Computed values

We ran transition-state theory on ωB97M-V//PBE0-D3(BJ) with Lindemann falloff on the gas-phase reaction Al(CH3CH(CH2)CH3)F2 → Al(CH3)F2 + CH3CHCH2 (remark: this method missed its lab check on main-group rates) and found that its common logarithm of the gas-phase rate coefficient in s⁻¹ at 300 °C, N₂ pressure 100 Pa is -1.1. We ran DD-r2SCAN on Hg on Hf's site in monoclinic HfO2 (P21/c) (in its lowest form at each charge) (remark: not checked against measurements) and found that its lowest eigenvalue of the elastic dipole tensor in charge state 0 (positive for lattice expansion) is 6.2 eV, its P_2 (q = 0), elastic dipole tensor eigenvalue with P_1 ≤ P_2 ≤ P_3 (positive for expansion) is 15.5 eV and its largest principal value of the elastic dipole tensor in charge state 0 (positive for lattice expansion) is 18.7 eV. We ran r2SCAN+rVV10//rev-vdW-DF2 on adsorbed HCHO on Mo(110) (remark: the same calculation in rev-vdW-DF2 missed its lab check on binding energies) and found that its harmonic Gibbs free energy of adsorption at 10 Pa and 200 °C is -1.41 eV, its harmonic Gibbs free energy of adsorption at 10 Pa and 300 °C is -1.14 eV and its harmonic Gibbs free energy of adsorption at 10 Pa and 400 °C is -0.89 eV. When a neutral Sc atom on Ga's site in clean (2×2)-reconstructed GaN(0001) with gallium adatoms (A = 1.05 nm² per surface cell) is calculated with r2SCAN+rVV10 (remark: this method missed its lab check), the segregation energy from the fifth atomic layer to an adatom's place (negative if favourable) is 2.60 eV, the segregation energy from the fifth atomic layer to the top atomic layer (a site that bears an adatom) (negative if favourable) is 0.27 eV, the segregation energy from the fifth atomic layer to the top atomic layer (a threefold site) (negative if favourable) is -0.80 eV and the energy of segregation to atomic layer 3 from atomic layer 5 (negative values favor segregation) is -0.08 eV. When Cl loss from GeCl₂Br₂⁺ to give GeClBr₂⁺ in the gas phase is calculated with ωB97M-V//ωB97X-D3(BJ) (remark: not checked against measurements), the reaction energy for dissociation at 0 K is 1.42 eV. We ran r2SCAN on substitutional N on the O site in amorphous In-Zn-O (In:Zn = 2:1) (original O-site coordination: 1 Zn + 3 In at 1.98, 2.12, 2.12 and 2.59 Å, respectively) (remark: a learned potential made the glass; not checked against measurements, and a related check on crystals missed; one site in one model; in a larger cell the conduction band may take its electrons) and found that its (+/-) level relative to the valence band maximum is 0.51 eV. When the reaction O-H* + Sb(OEt)3 → O-Sb(OEt)2* + EtOH (first ligand exchange) on α-cristobalite SiO2(101) with 4.9 single silanols per nm² (1.63 nm² cell) is calculated with ωB97M-V//r2SCAN+rVV10 with a CCSD(T) cluster correction (remark: r2SCAN+rVV10 missed its lab check on barriers; a lower path may exist), the barrier height referenced to the adsorbed state is 0.67 eV, the energy of the transition state above the separated reactants is -0.64 eV, the activation energy of the reverse reaction starting from the adsorbed products is 0.96 eV and the effective energy barrier including the desorption step (largest climb from any state to any later state) is 0.82 eV. When the fcc Cu(001) / Si-terminated fluorite CoSi2(001) junction (stacking listed from the bottom, 9:4 coincidence supercell, up to 0.5% strain, close-packed rows aligned) is calculated with LAK + Landauer transport (remark: the same calculation in r2SCAN missed its lab check on sharp joins of pure metals; an idealized interface; a lower structure may exist), the areal resistance is 1.72 fΩ m², the ⟨R⟩ for electrons impinging from the bottom Cu lead is 68.0 %, the mean interface reflection probability for electrons from the upper CoSi₂ is 53.6 % and the areal Landauer conductance is 0.3538 ×10¹⁵ S/m². We ran HSE06 on r2SCAN geometries on an O atom (of a hydroxyl; neighbours Ga at 1.93 Å (which has 4 O), Zn at 2.05 Å (4 O), In at 2.24 Å (6 O); H at 0.980 Å; 0.98 Å from the defect) at interstitial H (charge +1; as a hydroxyl; nearest metals Ga at 2.4 Å, Zn at 2.6 Å, In at 2.7 Å, Ga at 2.8 Å and In at 2.9 Å) in amorphous 2:2:1 indium-gallium-zinc oxide (remark: such values missed their lab check; a learned potential made the glass) and found that its ¹⁷O quadrupolar coupling constant C_Q is -5.00 MHz and its η (EFG) is 0.33. We ran rev-vdW-DF2//r2SCAN+rVV10 on the reaction Zr* + 4 F* + NH3(g) → ZrF4(NH3)(g) at the added Zr atom (originally bonded to 6 F) on β-ZrF₄(100) decorated with a single ZrF₄ unit (surface area of 1.54 nm² per cell) (remark: not checked against measurements) and found that its overall reaction energy, normalized per atom removed is 0.40 eV. We ran r2SCAN-D4//ωB97X-D3(BJ) on the gas-phase dissociation Nb(NtBu)(NEt2) → Nb(NtBu) + NEt2 (remark: not checked against measurements; a ground state's spin is unsure) and found that its dissociation energy at 0 K is 3.16 eV. We ran B3LYP-D4/C-PCM on the second intermediate in the aqueous cleavage of the Si-O bond of Si(OSiH3)F2-OSiH3 (a cluster model of SiO2) by water (3 further explicit waters, in pure water, associative path; at this point: adduct) and found that its silicon–oxygen separation along the bond to the leaving group is 1.676 Å.